Computed values

Crystal	Symmetry	measured	Method	Bulk modulus [GPa]
Ta2Cu	I4/mcm	-	EAM (force field)	155
Cs3RbAg2Bi2	Pm	-	LC-ωPBE	15
ZrWCoSi2	I-4m2	-	BEEF-vdW	177
fluorite-type strontium dibromide	-	-	PET-OMAD-S (machine-learned potential)	30
Fr2Rb4IBr5	C2/m	-	DFT-PBEsol	13
CdHg2ZnTe4	P3m1	-	PET-OMat-S+D3(BJ) (machine-learned potential)	41
ZnGa2S2Te2	C2	-	DFT-HSE06	40
ordered Sr0.75Ca0.25Se	Pm-3m	-	DFT-PBEsol	47
Al3As2Sb	P31m	-	DFT-PBEsol	65
AgSnSb	F-43m	-	DFT-PBEsol	68
Sr2Cd2In6O12Te	Fmm2	-	SevenNet-0 (machine-learned potential)	54
Na4Au2PBi	Amm2	-	DFT-PBEsol	30
HgTe (mercury(II) telluride)	F-43m	bulk modulus = 43 GPa (zincblende)	DFT-r2SCAN	40
AgTeF6	Fm-3m	-	DFT-PBEsol	46
TaNbSi2P2	P4mm	-	PET-OMAD-S (machine-learned potential)	170
MgHgGe2As3P	P1	-	DFT-PBEsol	61